First-principles data

transition-state theory with Eckart tunneling on r2SCAN-D4//ωB97X-D3(BJ) gives the exchange reaction SiH$_{2}$(OCH$_{3}$)$_{2}$(g) + BH$_{3}$(g) → SiH$_{3}$OCH$_{3}$(g) + BH$_{2}$OCH$_{3}$(g) (remark: not checked against measurements; overstated, as the saddle lies below the reactants) a log10 of the high-pressure-limit rate constant (cm³ molecule⁻¹ s⁻¹) at 100 °C of -11.3, a log10 of the high-pressure-limit rate constant (cm³ molecule⁻¹ s⁻¹) at 200 °C of -11.8, a log10 of the high-pressure-limit rate constant (cm³ molecule⁻¹ s⁻¹) at 300 °C of -12.2 and a log10 of the high-pressure-limit rate constant (cm³ molecule⁻¹ s⁻¹) at 400 °C of -12.4.

transition-state theory with Eckart tunneling on ωB97M-V//ωB97X-D3(BJ) gives the gas-phase abstraction Co(EtCp)2 + OH → Co(cyclo[C(CH2CH2)CHCHCHCH])(EtCp) + H2O (remark: not checked against measurements) a log10 of the high-pressure-limit rate constant (cm³ molecule⁻¹ s⁻¹) at 100 °C of -12.8, a log10 of the high-pressure-limit rate constant (cm³ molecule⁻¹ s⁻¹) at 200 °C of -12.8, a log10 of the high-pressure-limit rate constant (cm³ molecule⁻¹ s⁻¹) at 300 °C of -12.8 and a log10 of the high-pressure-limit rate constant (cm³ molecule⁻¹ s⁻¹) at 400 °C of -12.8.